Computed values

[transition-state theory on optB88-vdW//r²SCAN+rVV10 (no better than guessing on published processes)] bare Si(100), with buckled dimers (p(2×2)) versus dried amorphous SiO2, with strained, exposed Si and 1.4 free OH per nm², initial uptake of methylsilane with no inhibitor, p_precursor = 10 Pa (remark: r2SCAN+rVV10 missed its lab check on sticking probabilities; first steps on ideal surfaces, not a film's selectivity; one patch of a glass that a learned potential made; the limits are for a further step that takes 1 s or no time; the slab has a lower form; this approach missed its lab check on selectivity; uptake on bare Si may be too low): lower limit of log10 of the uptake rate on bare Si over that on dried SiO2 (400 °C) = 1.3, lower limit of log10 of the uptake rate on bare Si over that on dried SiO2 (500 °C) = 1.1, lower limit of log10 of the uptake rate on bare Si over that on dried SiO2 (600 °C) = 0.0, upper limit of log10 of the uptake rate on bare Si over that on dried SiO2 (400 °C) = 2.5, upper limit of log10 of the uptake rate on bare Si over that on dried SiO2 (500 °C) = 3.8, upper limit of log10 of the uptake rate on bare Si over that on dried SiO2 (600 °C) = 5.1